{"compound": "hcp elemental ruthenium", "space_group": "P6_3/mmc", "method": "PBE", "near-Fermi-level density of states (DOS, window half-width ≈ 0.2 eV) [states/eV per atom]": 0.729}
{"compound": "rocksalt yttrium monoselenide (001)", "space_group": "Fm-3m", "system": "11.4 Å film", "method": "PBEsol", "near-Fermi-level density of states (DOS, window half-width ≈ 0.2 eV) [states/eV per atom]": 0.510}
{"compound": "hcp metallic lithium", "space_group": "P6_3/mmc", "method": "RPBE", "near-Fermi-level density of states (DOS, window half-width ≈ 0.2 eV) [states/eV per atom]": 0.491, "average vF [10⁵ m/s]": 7.734}
{"compound": "RbAu4In6", "space_group": "P-6m2", "system": "Cu replacing Au (9-fold site), 12.5% Cu", "method": "LDA", "near-Fermi-level density of states (DOS, window half-width ≈ 0.4 eV) [states/eV per atom]": 0.328}
{"compound": "CdZnSSe (11-20)", "space_group": "P3m1", "system": "8.2 Å film", "method": "PBE", "surface energy per unit area [J/m^2]": 0.16}
{"compound": "InGaAlAs3", "space_group": "P3m1", "system": "neutral As-on-In antisite defect, 24-atom cell, from the pure elements", "method": "RPBE+D3", "remark": "doubtful: it includes the strain energy of another functional's geometry", "ΔEf [eV]": 1.38}
{"compound": "WMo3S5Se3", "space_group": "Cm", "system": "neutral S vacancy (site 2 of 5), 24-atom cell, from the pure elements", "method": "r2SCAN+D3(BJ)", "remark": "doubtful: it includes the strain energy of another functional's geometry", "ΔEf [eV]": 3.45}
{"compound": "Mo2S2SeTe", "space_group": "P3m1", "system": "neutral Mo-on-Te antisite, 24-atom cell, from the pure elements", "method": "SevenNet-l3i5 (machine-learned potential)", "remark": "doubtful: it includes the strain energy of another functional's geometry", "ΔEf [eV]": 2.88}